Computed values

Crystal	Symmetry	System	Method	Remark	Result
bare tetragonal SrTiO3(001), SrO-ended	-	ordered monolayer of the amine C18H39N (R-NH2 → RNH2*, R = octadecyl), molecules packed at 3.3 per nm², 1 to a cell	rev-vdW-DF2	not checked against measurements	energy change per molecule on reaction of the gas with the uncoated surface (negative if energy is released) -2.18 eV; ΔE_rxn per unit area (vs uncoated surface + gas, negative if exothermic) -7.2 eV/nm²
indium zinc oxide (amorphous, 1 In per 5 Zn)	-	O atom (bonded to 1 In and 4 Zn; to 4 Zn without the defect; 3.75 Å from the defect) at an O vacancy holding two H (charge +2; as one H on metal and a hydroxyl; the missing O was bonded to 2 In and 2 Zn; nearest metals Zn at 1.8 Å, In at 2.4 Å, In at 2.4 Å, Zn at 2.8 Å and Zn at 3.6 Å)	r2SCAN	such values missed their lab check; a learned potential made the glass	¹⁷O quadrupolar coupling constant C_Q 2.72 MHz; electric field gradient asymmetry parameter 0.23
dissociation of adsorbed HI into adsorbed H and I on Ru(0001) with 2.0 preadsorbed CH2CHCHCH2 per nm²	-	1.02 nm² surface supercell	RPBE//rev-vdW-DF2	not checked against measurements	reaction energy E_rxn, non-interacting separate adsorbates -2.34 eV
bare CoSi2(111), ending in a Si-Co-Si trilayer	-	ordered monolayer of the thiol C10H5F17S (R-SH → RS* + ½ H2, R = 1H,1H,2H,2H-perfluorodecyl), molecules packed at 3.28 per nm², 2 to a cell	rev-vdW-DF2	this kind of calculation missed its lab check; such tilts were far too large	average angle between the molecular tails and the surface normal 34 °
SiO2(101) (α-cristobalite, 4.9 single silanols/nm²)	-	band of the O-H stretch of hydrogen-bonded OH bonded to Mo (one mode per cell) at the reacting site after the step O-MoCl3(OH)* + H2O → O-MoCl2(OH)2* + HCl (earlier: MoCl5 binds at O-H and loses Cl as HCl, then H2O replaces the grafted group's Cl with OH, releasing HCl), 1.6 nm² supercell	r²SCAN+rVV10	not checked against measurements; the product may have lower forms	integrated IR absorption intensity per cell, polarised along the surface normal 120 km/mol
Nb diffusion along the bcc Mo Σ3[1-10](111) STGB	-	-	RPBE	the same calculation in r2SCAN missed its lab check	energy change on segregation from the lowest-energy site in bulk Mo (negative if energetically favourable) -0.04 eV
clean β-Ga2O3(010) surface	-	C atom (in C4H10Al; bonded to 2 H, C and Al) of reacted AlEt3 (split into C4H10Al (on Ga and O) and C2H5 (on Ga)), surface concentration Γ = 0.73 nm⁻²	HSE06 ΔSCF on r²SCAN+rVV10 geometries	its lab check passed, but had no case like this; the surface is metastable, as it has a lower form; other products may be lower	C 1s binding energy (referenced to the vacuum level of the adsorbate-free surface, calibrated to one measured line) 289.48 eV
(10-10) surface of AlN with one OH group bonded to each outermost aluminum and one hydrogen atom to each outermost nitrogen	-	gain peak (mostly the antisymmetric deformation of CH3 bonded to Si) in the infrared difference spectrum (after less before, reacting groups only, field normal to the surface, 20 cm-1 line width) of the step O-H* + SiMe3(NMe2) → O-SiMe3* + HNMe2, 0.9 nm² supercell	r²SCAN+rVV10	not checked against measurements; the product may have lower forms	infrared intensity per cell of a single line as high as the gain peak 4.5 km/mol
N(CH3)2 ligand dissociation Al(N(CH3)2)3* → Al(N(CH3)2)2* + N(CH3)2* on the Al/Ni-terminated (110) surface of NiAl at a CO precoverage of 8.5 nm⁻²	-	1.64 nm² surface supercell	harmonic transition-state theory on rev-vdW-DF2	this method missed its lab check on clean surfaces' barriers; the surface itself rearranges; any barrier to entering the layer is left out; may be too fast, as any rise to the separated fragments isn't counted	base-10 logarithm of the reaction probability per incident gas molecule at 300 °C, if not blocked by the layer -9.4
clean GaSb (110)	-	reaction SbH3(g) → SbH2* + H* (dissociative adsorption; SbH2 goes to the Ga atom and H to the Sb atom) at two bonded surface atoms (bare Ga and bare Sb), surface cell area 1.58 nm²	RPBE//r²SCAN+rVV10	not checked against measurements	adsorption energy before reaction, E(adsorbed) − E(separated) -0.02 eV; energy of reaction, from isolated reactants to product 0.20 eV
4H-SiC	P63mc	Co dopant on a Si site, 4H polytype, hexagonal silicon site, q = -2, 3 unpaired spins	PBEsol (partly with r²SCAN force constants) + T-matrix	not checked against measurements; the defect's scattering is probably a little low; a charged defect's resonance can depend on the cell's size; leaves out scattering by the defect's spin or reorientation; from a small supercell, whose images affect the defect strongly	lowest phonon scattering resonance frequency (sharp or broad) from phase-shift analysis 5.7 THz
indium zinc oxide (amorphous, 1 In per 3 Zn)	-	O atom (bonded to 2 In and 2 Zn; 3.83 Å from the defect) at interstitial H (charge +1; as a hydroxyl; nearest metals Zn at 2.3 Å, Zn at 2.4 Å, In at 2.6 Å, In at 2.8 Å and In at 2.9 Å)	HSE06 on r²SCAN geometries	such values missed their lab check; a learned potential made the glass	¹⁷O quadrupolar coupling constant C_Q -1.53 MHz
N vacancy near the interface of Si3N4 on the polar faces of Al0.25Ga0.75N	-	3.9 Å into the Al0.25Ga0.75N from interface 1, the metal face, (0001), of Al0.25Ga0.75N against Si3N4, total charge +1, reaction: the N vacancy + H2 → 2 H on its cations	HISS	one path at one site in one model; not checked against measurements	ΔE‡ (forward) 0.17 eV; Ea,rev 2.55 eV; energy of the final state relative to the initial state -2.38 eV
gaseous Me2SO2	-	name: dimethyl sulfone	G0W0@ωB97X-D3(BJ)//ωB97X-D3(BJ)	not checked against measurements	electron binding energy of occupied level 12, numbered downward from the highest with degenerate levels taken together 24.3 eV; electron binding energy of occupied level 13, numbered downward from the highest with degenerate levels taken together 25.5 eV; electron binding energy of occupied level 14, numbered downward from the highest with degenerate levels taken together 31.1 eV; electron binding energy of occupied level 15, numbered downward from the highest with degenerate levels taken together 33.9 eV
(001)-oriented polar orthorhombic HfO2 (space group Pca2_1) between short-circuited (110)-oriented molybdenum electrodes	-	8 cation planes thick, bcc Mo strained to fit the film, abrupt single-domain model, polarization counted from cubic fluorite, with 1/2 O added and 1/2 H added for each outermost cation at its top interface	TASK on r²SCAN+rVV10 geometries	not checked against measurements	interface-averaged electron Schottky barrier in the up-polarized state minus that in the down-polarized state -0.42 eV
gallium zinc oxide (amorphous, 2 Ga per 1 Zn)	-	Zn atom (bonded to 4 O; 3.10 Å from the defect) at an O vacancy (charge +2; the missing O was bonded to 2 Ga and 1 Zn; nearest metals Ga at 2.3 Å, Ga at 2.5 Å, Ga at 2.6 Å, Zn at 3.1 Å and Ga at 3.4 Å)	r2SCAN	not checked against measurements; a learned potential made the glass; without the cell's charged background, about 0.2 eV higher per unit of positive charge; with the core hole its sign may differ	ΔEB(Zn 1s, initial state) with respect to the pristine-film Zn average 0.06 eV; Zn 1s BE shift (initial state only, same atom, defective minus pristine) 0.12 eV
indium gallium oxide (amorphous, 1 In per 5 Ga)	-	In atom (bonded to 6 O; 3.79 Å from the defect) at an O vacancy holding one H (charge -1; as H on metal; the missing O was bonded to 3 Ga; nearest metals Ga at 1.8 Å, Ga at 1.8 Å, Ga at 2.0 Å, Ga at 3.3 Å and Ga at 3.6 Å)	LAK on r²SCAN geometries	such values missed their lab check, which had only other elements; a learned potential made the glass; metals trap two of the electrons, and in HSE06 such forms are almost never as stable as charge +1	¹¹⁵In NQCC (C_Q) 179 MHz
single V atom on freestanding GaS monolayer with one S vacancy in the top S layer	-	-	rev-vdW-DF2 on r²SCAN+rVV10 geometries	the same calculation in r2SCAN+rVV10 missed its lab check	binding energy at the most stable site, relative to the free atom (positive = bound) 4.43 eV; ETS (through-sheet penetration, free atom = 0) -1.67 eV; energy relative to an adatom on the pristine sheet at its deepest site -2.48 eV; saddle-point energy for permeation through the sheet, relative to an adatom on the pristine sheet 0.29 eV
GaAl7N8	Cm	C dopant on an Al site, chemically ordered alloy, 4b position with a first shell of 4 N at a mean radius of 1.89 Å, growth most favourable to this defect, μ − μ_element = 0 eV for C and -2.23 eV for Al	r²SCAN with HSE06 band edges	an unsure finite-size correction; not checked against measurements	formation energy (charge -3, Fermi level at VBM) 20.06 eV
fluorinated monoclinic HfO2(-111), with 18.3 F per nm²	-	intact adsorbed ZrCp(NMe2)3, coverage 0.76 per nm²	r²SCAN on r²SCAN+rVV10 geometries	the surface is metastable, as it has a lower form; partly dissociated, with a bond stretched by over 18%; a bond of the surface opens	ΔVL on adsorption with respect to the adsorbate-free substrate -2.07 eV
bare GaAs(110)	-	N atom (in C2H6N; bonded to 2 C, and to Ga of the surface) of the adsorbed product of the step Ti(NMe2)4 → Ti(NMe2)3* + NMe2*, coverage 0.74 per nm²	r²SCAN on r²SCAN+rVV10 geometries	the product may have lower forms	Bader effective charge of nitrogen in the ground state -1.29 e; final-state Bader charge of N, including the core-hole charge -1.21 e; Bader electron gain ΔN of the adsorbate in response to core ionization (overestimates the transferred charge) 0.29
F-substituted α-Ga2O3 (R-3c) ([F] = 2.6×10²¹ cm⁻³, 4.17% of O sites)	-	periodic dopants in the neutral charge state, lattice vectors of the r2SCAN-relaxed undoped host, spin-orbit effects omitted	HSE06 on r²SCAN geometries	this method missed its lab check	Fermi energy EF above the valence-band maximum (VBM) 6.192 eV; electron effective mass from the plasma frequency 0.492 m₀; unscreened plasma frequency 2.69 eV
a 3-atom Nb cluster on bare C54-TiSi2(001)	-	lowest form found, including any reaction with the surface	PBEsol	the same calculation in r2SCAN+rVV10 missed its lab check; may include a change of the surface itself; it reacts with the surface, and a lower structure may well be missing; the program warned about an electronic state; the thin slab distorts; the surface is metastable, as it has a lower form	mean adsorption energy per atom relative to free atoms (positive = exothermic) 7.67 eV
dissociation of adsorbed SiHCl3 into adsorbed SiCl3 and H on O-covered, Si-terminated tetragonal WSi2(112) (12.9 O nm⁻²)	-	1.24 nm² surface supercell	r²SCAN+rVV10//rev-vdW-DF2	not checked against measurements; the surface itself rearranges; may include a further rebuilding of the surface	reaction energy E_rxn, non-interacting separate adsorbates -0.47 eV
reactant complex of the gas-phase protolysis WH2Cp2 + CH3C(O)OH → WH2(CH3C(O)O)Cp + CpH	-	singlet spin state	PBE0-D3(BJ)//ωB97X-D3(BJ)	not checked against measurements	relative enthalpy ΔH at 298 K (isolated reactants taken as zero) -40.0 kJ mol⁻¹
GeO2 on Ge(001)	-	Ge atom (bonded to 3 O at 1.75 to 1.77 Å and 1 Ge at 2.51 Å; 1.4 Å from the defect's centre; 2.9 Å into the amorphous GeO2 from the interface) at an O vacancy (charge 0; 1.5 Å into the amorphous GeO2 from the interface) in a stack	PBEsol ΔSCF on HSE06 geometries	atoms' shifts narrowly missed their lab check; one small model of the interface	XPS binding-energy shift of Ge 2p from the same atom's defect-free value -0.63 eV; initial-state contribution to the Ge 2p core-level shift relative to the same atom without the defect 0.02 eV; Ge 2p chemical shift due to final-state effects, relative to the same atom in the defect-free system -0.65 eV
amorphous In-Ga-Zn oxide (In:Ga:Zn = 2:3:1)	-	In atom (neighbours O at 2.07, 2.08, 2.23, 2.23, 2.29 and 2.32 Å; nearest metal Ga at 3.00 Å; 2.61 Å from the defect) at interstitial H (charge +1; as a hydroxyl; nearest metals Ga at 2.5 Å, In at 2.6 Å, In at 2.6 Å, In at 2.8 Å and Zn at 3.2 Å)	HSE06 on r²SCAN geometries	such values missed their lab check, which had only other elements; a learned potential made the glass; includes a lasting rearrangement of the glass	¹¹⁵In NQCC (C_Q) -327 MHz; electric field gradient asymmetry parameter 0.23
reaction RuHCl3* + H* → RuCl3* + H2* on the Al/Ru-terminated RuAl(110) surface	-	-	rev-vdW-DF2	this method missed its lab check; the path's real top is probably higher; probably too high; only an estimate, as no saddle converged	energy barrier measured from the isolated adsorbed reactants 0.89 eV
the sublimation Al2(NMe2)4(Me)2(s) → Al2(NMe2)4(Me)2(g)	-	molecular crystal, space group P21/c, 4 formula units per primitive cell, hypothetical packing copied from the Ga analogue, an ordered model of a disordered crystal	r²SCAN-D4//rev-vdW-DF2	the same calculation in rev-vdW-DF2 missed its lab check on differences between like compounds	latent heat of sublimation at 298 K 94.0 kJ mol⁻¹
Zn/Mo-codoped ZrO2 in the antipolar Pbca phase, 3.12 cation% Zn and 3.12 cation% Mo	-	stress-free, Zr30ZnMoO64 SQS supercell, one configuration	HSE06 on r²SCAN+rVV10 geometries	not checked against measurements	computed band gap (counting any defect levels) 3.1 eV
Co(CH2CHCH2)(CO)3* ⟶ Co(CH2CHCH2)(CO)2* + CO* on Co/Si-terminated CoSi(100) with an H areal density of 15.4 atoms per nm²	-	1.56 nm² surface supercell	rev-vdW-DF2	this method missed its lab check on clean surfaces' barriers; the clean surface's value is doubtful	change in transition-state energy from the clean surface, with both energies relative to the gas 1.28 eV
a-In–Ga–Zn–O with cation ratio In:Ga:Zn = 2:1:3	-	In atom (bonded to 5 O at 2.05 to 2.22 Å), quenched structure 5, no defects	HSE06 on r²SCAN geometries	such values missed their lab check, which had only other elements; a learned potential made the glass	¹¹⁵In NQCC (C_Q) 231 MHz